PW6B95-D3(BJ)//ωB97X-D3(BJ) gives the gas-phase protolysis Al(CH3CH(CH3)O)(CH3)2 + N2H4 → Al(NH2NH)(CH3)2 + CH3CH(CH3)OH a reaction enthalpy at 298 K of 43.0 kJ/mol.